Calculated properties

Formula, Space group, Case, Functional, Remark, Result
monoclinic HfO2, P21/c, "Si on Hf's site next to Sr on Hf's site, charge -2, C1 symmetry, local vibrational mode: the highest of 3, mainly a stretch of O-Si", r²SCAN, -, share of the mode's kinetic energy (on an O 1.62 Å from the defect's Si) 0.75; share of the mode's kinetic energy (on the defect's Si) 0.18
Si, -, "hydrogen interstitial adjacent to palladium at a substitutional site (H_i–Pd_Si), charge 0, C1 symmetry, local vibrational mode: the 2nd highest of 2, mainly a stretch of Si-H", r²SCAN, "less sure, as it changed much in a smaller cell", share of the mode's kinetic energy (on the defect's H) 0.95; share of the mode's kinetic energy (on a Si 1.71 Å from the defect's H) 0.04; angle of the motion from a ⟨110⟩ direction (for the defect's H) 23 degrees
4H-SiC, -, "oxygen interstitial adjacent to carbon-site chlorine (O_i–Cl_C), 4H polytype, charge +3, C1 symmetry, local vibrational mode: the only one, an asymmetric C-O-Si stretch", r²SCAN, the structure may be metastable in r2SCAN, share of the mode's kinetic energy (on the defect's O) 0.55; share of the mode's kinetic energy (on a C 1.43 Å from the defect's O) 0.37; share of the mode's kinetic energy (on a Si 1.62 Å from the defect's O) 0.04; angle of the motion from the c axis (for the defect's O) 71 degrees
α-quartz SiO2, #154, "silicon-site germanium adjacent to oxygen-site fluorine (Ge_Si–F_O), charge 0, C1 symmetry, local vibrational mode: the only one, mainly a stretch of Si-F, in a phonon gap", r²SCAN, -, share of the mode's kinetic energy (on the defect's F) 0.48; share of the mode's kinetic energy (on a Si 1.57 Å from the defect's F) 0.43; angle of the motion from the c axis (for the defect's F) 70 degrees